Calculated properties

| Crystal | Symmetry | Case | Method | Remark | Result |
|---|---|---|---|---|---|
| Mn2Ge(001) surface | I4/mmm | 12.3 Å thick layer | PBEsol | doubtful | electronic DOS in a window of about ±0.2 eV centered on the Fermi energy 0.904 states/eV per atom; DOS spin polarization near E_F 25.70 % |
| RuPt2CuAl2 | P-4m2 | neutral Cu on the Pt site, calculated in a cell of 24 atoms | HSE06 | - | electronic DOS in a window of about ±0.4 eV centered on the Fermi energy 0.409 states/eV per atom |
| HfRh3Ge2 | P63/mmc | - | r²SCAN+SOC | - | electronic DOS in a window of about ±0.4 eV centered on the Fermi energy 0.304 states/eV per atom |
| Hf2Nb2TiC5 | R3m | neutral Nb vacancy (site 1 of 2), supercell size: 40 atoms, reference: pure elements | rev-vdW-DF2 | doubtful: it includes the strain energy of another functional's geometry | E_f 7.4 eV |
| MoPd6Zn | P4/mmm | neutral Zn on the Pd site (next to 4 Mo and 8 Pd), supercell size: 32 atoms, reference: pure elements | HSE06 | doubtful: it includes the strain energy of another functional's geometry | E_f -0.2 eV |
| UCuAs2 | P4/nmm | Ni substitutional on Cu, 1 in every 8 substituted | PBEsol | - | lattice constant a 3.902 Å; c-axis lattice parameter 9.295 Å; ⟨d⟩ from the doped site to its 8 NNs 2.609 Å; ΔV_atom/V_atom -0.572 % |
| Ga4Al4N7P | Cm | neutral Ga vacancy (site 2 of 4), calculated in a cell of 32 atoms | HSE06 | doubtful: the moment doesn't fit the electron count, so bands are partly filled on this k-mesh | computed largest energy gap near the Fermi level 0.739 eV; computed HOMO-LUMO gap 0.000 eV; net magnetic moment of the simulation cell (spin only) 2.333 μ_B; largest local magnetic moment (spin contribution) 0.541 μ_B |
| CdZn2Se2Te | P3m1 | (11-20) surface, 8.4 Å film | r²SCAN+rVV10 | - | surface formation energy 0.4 J m⁻² |